Simulation summary

SG4 gives an Al_B center in Rb₂B₂Se₇ in P-1 (1-in-8 replacement) a theoretical widest gap near the Fermi level of 1.776 eV and a theoretical gap between filled and empty levels of 1.776 eV.
rev-vdW-DF2 gives an Au_Ge center (site 1 of 2) in gamma-GeSe in P6₃mc (1-in-16 replacement) a theoretical gap between filled and empty levels of 0.000 eV.
DFT (PBEsol) predicts that a slab model of the (010) surface of CdNiF₄ (~10 Å thick ({110} of the parent tetragonal lattice), outermost F replaced by H) has a magnetic moment of 0.2 μB per atom.
SevenNet-0 (machine-learned potential) predicts that MgMn2Zn3Se6 in P-62m has a formation energy of -0.6 eV per atom.